DFT results

At the r2SCAN meta-GGA level, Ag at the Σ5 (001) twist grain boundary in fcc Rh (area per solute atom of 0.72 nm²) (remark: not checked against measurements) shows a free-surface segregation energy from a substitutional site in bulk Rh (negative if bound) (solute at its most stable site on either fracture surface) of -1.36 eV.